TiVRuC [P-3m1], Ir incorporated on the Ru sublattice (Ir_Ru), 12.5% Ir substitution
functional: PBEsol
lattice constant a: 2.886 Å
lattice constant c: 12.97 Å
mean distance from the doped site to its 12 nearest neighbours: 2.773 Å
change in volume per atom: 0.125 %

WMn2B4 [Immm]
functional: PBE
density of states within about 0.2 eV of the Fermi level: 0.324 states/eV per atom
spin polarisation near the Fermi level: -36.68 %
largest spin moment on one atom: 1.669 μB